DFT results

Calculations on TbPtIn (space group P-62m, #189) with r2SCAN yield a colour parameter L* of 76, an a* value of -2, a b* value of 0.00 and a chroma in the CIE L*a*b* colour space of 2.
With r²SCAN+rVV10, we obtain for InGeTe3 (space group R-3, #148) a per-atom electron population of the occupied Te(5s) states of 1.8, a mean energy of the filled tellurium 5s states measured from the valence band edge of -10.58 eV, a per-atom electron population of the occupied Te(5p) states of 4.2 and a mean energy of the filled tellurium 5p states measured from the valence band edge of -2.11 eV.
With r2SCAN, we obtain for Tl3Mg2CdF9 (space group P-3m1, #164) a calculated min. direct gap of 4.37 eV and a calculated band gap including spin-orbit coupling of 4.18 eV.
With r2SCAN, we obtain for Nb3V3Sb2 (space group Pmm2, #25) a per-atom electron population of the occupied Nb(4d) states of 4.5, an occupied Nb 4d band center relative to the Fermi level of -2.10 eV, a per-atom electron population of the occupied V(3d) states of 4.0, an occupied V 3d band center relative to the Fermi level of -1.28 eV, a per-atom electron population of the occupied Sb(5s) states of 1.4 and an occupied Sb 5s band center relative to the Fermi level of -10.73 eV.
With r2SCAN, we obtain for PdAg2Au9 (space group P4/mmm, #123) a compression modulus of 146 GPa.
Calculations on Sc2Co3Si5 (space group C2/c, #15) with r2SCAN yield a mean atomic volume of 13.6 Å³/atom.
Calculations on Ni8P (space group I4/mmm, #139) with r2SCAN yield an optical reflectivity R at 450 nm of 63 %, an optical reflectivity R at 550 nm of 67 %, an optical reflectivity R at 633 nm of 68 % and an optical reflectivity R at 650 nm of 69 %.
With r²SCAN+U, we obtain for K4CuV5O15Cl (space group P4, #75) an energy separation between the spin-up and spin-down valence band maxima of 0.35 eV and a CBM offset between the two spin channels of 0.01 eV.